* Br3ClK2O2Os (space group Fmm2, No. 42): r2SCAN formation energy from the elements -1.36 eV/atom
* GeO6Sr2Ti (space group Fm-3m, No. 225): HSE06 (remark: doubtful: it includes the strain energy of another functional's geometry) formation energy from the elements -2.85 eV/atom
* NbTi (space group Fd-3m, No. 227): RPA@r2SCAN (remark: doubtful: it includes the strain energy of another functional's geometry) formation energy from the elements 0.07 eV/atom
* KNO2 (space group Imm2, No. 44): LDA formation energy from the elements -1.19 eV/atom [measured: KNO2 (rhombic): formation enthalpy = -88.39 kcal/mol (298 K)]
* TaWPd6 (space group Cmmm): MS2 (remark: doubtful: it includes the strain energy of another functional's geometry) formation energy from the elements -0.27 eV/atom
* ordered Nb2In0.5Ga0.5 (space group C2/m, No. 12): MS-B86bl formation energy from the elements -0.11 eV/atom
* IrPbRhTi (space group I-4m2, No. 119): PET-OMat-S (machine-learned potential) formation energy from the elements -0.31 eV/atom
* A15 GaNb3 (space group Pm-3n, No. 223): r2SCAN formation energy from the elements -0.24 eV/atom